DFT results

RbGeBr2I (P4/mmm) by DFT-HSE06 -> computed Eg 0.8 eV
YSc3AlN5 (Cm) by PET-OMAD-S (machine-learned potential) -> bulk elastic modulus 190 GPa
perovskite KZnF3 (Pm-3m), uniaxial ε_[001] = +2%, ε⊥ = 0 by GW (G0W0 from PBE) -> computed Eg 7.1 eV
AgBiO2 (R-3m) by DFT (LDA) -> computed Eg 0.7 eV
SnS2, freestanding sheet by DFT-PBE -> CBM depth below vacuum 5.3 eV
TiSnS3Se (P3m1) by PET-MAD-S 1.6 (machine-learned potential) (remark: doubtful: it includes the strain energy of another functional's geometry) -> formation energy -0.9 eV per atom
Cd5S4Se (R3m), -0.8% biaxial strain in the (10-10) plane by PBE+D3 -> reciprocal of the direction-averaged inverse hole effective mass 0.321 m0
α-BeCl2 (Ibam), +1% biaxial strain in the (100) plane by rVV10 -> reciprocal of the direction-averaged inverse hole effective mass 2.793 m0, E_strained − E_unstrained 0.630 meV atom⁻¹, average in-plane normal stress (+ tensile, − compressive) 0.462 GPa